K₂Se₅ (C2/m); r2SCAN+rVV10; first-neighbor distance r(Se–Se) 2.37 Å; nearest-neighbour bond length d(K–Se) 3.31 Å
Pd₂AgGa (P4/mmm); r2SCAN; nearest-neighbour bond length d(Pd–Ga) 2.59 Å; nearest-neighbour bond length d(Pd–Ag) 2.87 Å
Sc₃AuGe₃ (C2/m); r2SCAN; first-neighbor distance r(Ge–Ge) 2.46 Å; nearest-neighbour bond length d(Au–Ge) 2.52 Å; nearest-neighbour bond length d(Sc–Ge) 2.79 Å
L12 LaSn₃ (Pm-3m); r2SCAN; nearest-neighbour bond length d(La–Sn) 3.39 Å
SrNi₂Sn₂ (P4/nmm); r2SCAN; nearest-neighbour bond length d(Ni–Sn) 2.56 Å; nearest-neighbour bond length d(Sr–Ni) 3.36 Å
Pd₃ZnSb₈ (R-3); r2SCAN; nearest-neighbour bond length d(Pd–Sb) 2.69 Å; nearest-neighbour bond length d(Zn–Sb) 2.78 Å
Ac₂HgPuO₈ (P2/m); r2SCAN; nearest-neighbour bond length d(Hg–O) 1.97 Å; nearest-neighbour bond length d(Pu–O) 1.97 Å; nearest-neighbour bond length d(Ac–O) 2.45 Å
Ca₃Au₄Al₇ (C2/m); r2SCAN; nearest-neighbour bond length d(Au–Al) 2.60 Å; nearest-neighbour bond length d(Ca–Au) 3.07 Å
Hg(NO₃)(OH) (P2₁/c); r2SCAN+rVV10; nearest-neighbour bond length d(H–O) 0.99 Å; nearest-neighbour bond length d(N–O) 1.24 Å; nearest-neighbour bond length d(Hg–O) 2.10 Å
CaCl2·4H2O (P21/c); r2SCAN+rVV10; nearest-neighbour bond length d(O–H) 0.97 Å; nearest-neighbour bond length d(H–Cl) 2.18 Å; nearest-neighbour bond length d(Ca–O) 2.32 Å
ZrCu₂Zn (Fm-3m); r2SCAN; nearest-neighbour bond length d(Cu–Zn) 2.67 Å; nearest-neighbour bond length d(Zr–Cu) 2.67 Å
AgAuF₃ (P2₁/c); r2SCAN; nearest-neighbour bond length d(Au–F) 1.96 Å; nearest-neighbour bond length d(Ag–F) 2.34 Å
MnNiPd₁₄ (P4/mmm); r2SCAN; nearest-neighbour bond length d(Ni–Pd) 2.71 Å; first-neighbor distance r(Pd–Pd) 2.72 Å; nearest-neighbour bond length d(Mn–Pd) 2.73 Å
WMoBeB (Amm2); r2SCAN; nearest-neighbour bond length d(Be–B) 1.94 Å; nearest-neighbour bond length d(W–B) 2.34 Å; nearest-neighbour bond length d(Mo–Be) 2.35 Å
Li₃SnV₄O₁₂ (P1); r2SCAN+U; nearest-neighbour bond length d(V–O) 1.66 Å; nearest-neighbour bond length d(Sn–O) 2.00 Å; nearest-neighbour bond length d(Li–O) 2.01 Å
TmOs₂ (P6₃/mmc); r2SCAN; first-neighbor distance r(Os–Os) 2.54 Å; nearest-neighbour bond length d(Tm–Os) 3.08 Å